At the r²SCAN ΔSCF on r²SCAN+rVV10 geometries level, a C atom (in C10H10O3Sc; bonded to H, 2 C and Sc; C-C 1.47 to 1.52 Å, C-Sc 2.31 Å) of the adsorbed product of the step O-Sc(C5H5)2* + O3 → O-Sc(C5H5)(C5H5O3)* (earlier: ScCp3 binds at O-H and loses Cp as CpH) on α-cristobalite SiO2(101) slab with single (Q3) silanols at a coverage of 4.9 nm⁻² (at a coverage of 0.61/nm²) (remark: not checked against measurements; the product may have lower forms) shows a core-level C 1s binding-energy shift (relative to C bonded to H, 2 C and Sc in gaseous ScCp3) of -0.63 eV, an initial-state part of the C 1s shift (relative to C bonded to H, 2 C and Sc in gaseous ScCp3) of -0.08 eV and a final-state (screening) part of the C 1s shift (relative to C bonded to H, 2 C and Sc in gaseous ScCp3) of -0.55 eV.
According to PBEsol ΔSCF on r²SCAN+rVV10 geometries, a C atom (bonded to 2 H, O and C; C-O 1.47 Å, C-C 1.50 Å; one of 3 alike) of intact adsorbed Si(OEt)4 on F-terminated m-HfO2(-111) (18.3 F nm⁻²) (at a coverage of 0.76/nm²) (remark: not checked against measurements; the surface is metastable, as it has a lower form; a bond of the surface opens) has a C 1s core-electron binding-energy shift referenced to the C with 2 H, O and C neighbours in gas-phase tetraethoxysilane of 1.38 eV.